[r2SCAN+D4] MgBi2F12 (space group P-1) (remark: doubtful): directionally averaged hole effective mass (harmonic mean) = 6.089 mₑ
[N12] Au6CuV (space group Pmmm, orthorhombic): DOS within ~0.4 eV of EF = 0.724 states/eV per atom, max. atomic spin moment ms = 2.343 μB
[DFT (PBEsol)] (10-10) AlGa2Pd2 surface (space group P-3m1, trigonal), 11.0 Å film: theoretical electronic band gap = 0.0 eV
[BEEF-vdW] Al8LaMn4 (space group C2/m, monoclinic) (remark: not the ground state): DOS within ~0.4 eV of EF = 0.664 states/eV per atom, spin polarization near the Fermi level = -31.25 %, max. atomic spin moment ms = 2.472 μB